First-principles data

Q: What does PBEsol give for Sn$_3$Ag$_5$Au$_4$ (P3m1)?
A: The formation enthalpy is -0.07 eV per atom.